First-principles data

compound & space group & method & mean density of states in a window of roughly ±0.2 eV centred on E_F [states/eV per atom] & mean carrier speed at the Fermi energy [10⁵ m/s] \\
\hline
InTe (indium monotelluride) & Fm-3m & PBEsol & 0.451 & 10.28 \\